Simulation summary

With RPBE//r2SCAN+rVV10, we obtain for the reaction N-H* + Hf(NEtMe)4 → N-Hf(NEtMe)3* + HNEtMe (first ligand exchange) on Si(100) (2×1) dimer surface, one NH$_{2}$ and one H per dimer, NH$_{2}$ on the same-side atom of successive dimers (in-plane supercell area 1.18 nm²) (remark: not checked against measurements) an adsorption energy before reaction (negative if bound) of 0.82 eV, a reaction energy (from the separated reactants to the separated products) of 0.08 eV, a reaction energy (from the separated reactants to the separated products, at the best site found) of 0.17 eV, a reaction energy (from the separated reactants to the adsorbed products, before desorption) of 1.15 eV and a desorption energy of the gaseous product of -1.08 eV.

With r2SCAN+rVV10, we obtain for the reaction AsH2C(CH3)3(g) → AsHC(CH3)3* + H* (dissociative adsorption; AsHC(CH3)3 goes to the Si atom and H to the Ge atom) at the two atoms of one dimer (bare Si and bare Ge) on clean Si(001)-(2×1) surface (in-plane supercell area 2.36 nm²) (remark: not checked against measurements) an adsorption energy before reaction (negative if bound) of -1.57 eV and a reaction energy (from the separated reactants to the product) of -2.18 eV.

With ωB97M-V//r2SCAN+rVV10 with a CCSD(T) cluster correction, we obtain for the etch step (*O)3SiF + HCl(g) → (*O)2SiClF + *OH (HCl breaking the Si-O back bond) on amorphous SiO$_{2}$ surface with 4.1 OH nm⁻² (bonded neighbors of one Si in the initial state: F (1.59 Å), O (1.60 Å), O (1.63 Å), O (1.63 Å), lateral cell area 1.45 nm²) (remark: not checked against measurements; one patch of a glass that a learned potential made; one site of one small amorphous model; the reference surface relaxed to a lower form; the surface is metastable, as it has a lower form) an adsorption energy before reaction (negative if bound) of -0.36 eV and a reaction energy (from the separated reactants to the product) of -0.44 eV.

Calculations on the reaction Ge-H* + HfCl4 → Ge-HfCl3* + HCl (ligand exchange on a hydrogen-ended surface) on H-passivated Ge(111), one H per top Ge (in-plane supercell area 1.25 nm²) with RPBE//r2SCAN+rVV10 (remark: not checked against measurements) yield an adsorption energy before reaction (negative if bound) of 0.39 eV, a reaction energy (from the separated reactants to the separated products) of 1.65 eV, a reaction energy (from the separated reactants to the adsorbed products, before desorption) of 1.90 eV and a desorption energy of the gaseous product of -0.25 eV.

With r2SCAN+rVV10, we obtain for the reaction H(g) + H* → H2(g) (abstraction by a radical) at a surface C atom on 4H-polytype SiC(000$\bar{1}$) covered by H (in-plane supercell area 0.98 nm²) (remark: not checked against measurements) an adsorption energy before reaction (negative if bound) of -0.08 eV, a reaction energy (from the separated reactants to the separated products) of -0.27 eV, a reaction energy (from the separated reactants to the adsorbed products, before desorption) of -0.33 eV and a desorption energy of the gaseous product of 0.06 eV.

Calculations on the ligand transfer F* + SiHCl(CH3)2 → Cl* + SiHF(CH3)2, which hands Cl to a top Hf atom (originally bonded to 6 F) on HfF$_{4}$(100) (1.52 nm² slab cell) with rev-vdW-DF2//r2SCAN+rVV10 (remark: not checked against measurements) yield an adsorption energy before reaction (negative if bound) of -0.79 eV, a reaction energy (from the separated reactants to the separated products) of -0.11 eV, a reaction energy (from the separated reactants to the adsorbed products, before desorption) of -0.76 eV and a desorption energy of the gaseous product of 0.65 eV.

Calculations on the reaction NH3(g) → NH2* + H* (dissociative adsorption; NH2 goes to the Ga adatom and H to the N rest atom) at an adatom and the nearest rest atom (bare Ga and bare N) on clean (2×2)-reconstructed GaN(000$\bar{1}$) with gallium adatoms (in-plane supercell area 1.05 nm²) with HSE06-D3(BJ)//r2SCAN+rVV10 (remark: not checked against measurements) yield an adsorption energy before reaction (negative if bound) of -1.50 eV and a reaction energy (from the separated reactants to the product) of -3.01 eV.

Calculations on the ligand transfer O* + CCl4 → O-CCl3* + Cl*, which hands Cl to a top Hf atom (originally bonded to 5 O) on clean surface of amorphous HfO$_{2}$ (1.19 nm² slab cell) with RPBE//r2SCAN+rVV10 (remark: not checked against measurements; one patch of a glass that a learned potential made) yield an adsorption energy before reaction (negative if bound) of 0.36 eV and a reaction energy (from the separated reactants to the product) of -0.39 eV.

With HSE06-D3(BJ)//r2SCAN+rVV10, we obtain for the etch step (*N)2(*NH)Si(OH) + HF(g) → (*N)(*NH)SiF(OH) + *NH (HF breaking the Si-N back bond (to *N), with a neighbouring group of the surface as the proton's relay) on β-Si$_{3}$N$_{4}$(0001) with OH and NH coverages of 6.0 and 6.0 nm⁻² (A$_{cell}$ = 1.50 nm²) (remark: not checked against measurements; the surface is metastable, as it has a lower form) an adsorption energy before reaction (negative if bound) of -0.52 eV, a reaction energy (from the separated reactants to the product) of 0.23 eV and a reaction energy (from the separated reactants to the product, at the best site found) of -0.16 eV.

With HSE06-D3(BJ)//r2SCAN+rVV10, we obtain for the reaction O-AlMe2* + H2O → O-AlMe(OH)* + CH4 (co-reactant's ligand exchange; following O-H* + AlMe3 → O-AlMe2* + CH4; the grafted Al is bonded to one O and one OH of the surface) on hydroxylated (0001) surface of α-Al$_{2}$O$_{3}$ with a bridging OH density of 15.3 nm⁻² (in-plane supercell area 1.37 nm²) (remark: not checked against measurements) an adsorption energy before reaction (negative if bound) of -0.67 eV, a reaction energy (from the separated reactants to the separated products) of -1.51 eV, a reaction energy (from the separated reactants to the separated products, at the best site found) of -1.72 eV, a reaction energy (from the separated reactants to the adsorbed products, before desorption) of -1.67 eV and a desorption energy of the gaseous product of 0.17 eV.

With RPBE//r2SCAN+rVV10, we obtain for the reaction H2S(g) → SH* + H* (dissociative adsorption) at the two atoms of one dimer (bare As and bare As) on β phase of the clean GaAs(001)-c(4×4) surface (at the center dimer of a dimer block, 1.28 nm² supercell) (remark: not checked against measurements) an adsorption energy before reaction (negative if bound) of 0.09 eV and a reaction energy (from the separated reactants to the product) of 1.23 eV.

With rev-vdW-DF2//r2SCAN+rVV10, we obtain for the ligand transfer F* + GaCl3 → Cl* + GaFCl2, which hands Cl to a top Zn atom (originally bonded to 4 F and 1 O) on surface-fluorinated wurtzite ZnO(10$\bar{1}$0), θ(F) = 11.9 nm⁻² (1.34 nm² slab cell) (remark: not checked against measurements; the surface is metastable, as it has a lower form) an adsorption energy before reaction (negative if bound) of -0.80 eV and a reaction energy (from the separated reactants to the separated products, in the surface's lowest form found) of -0.21 eV.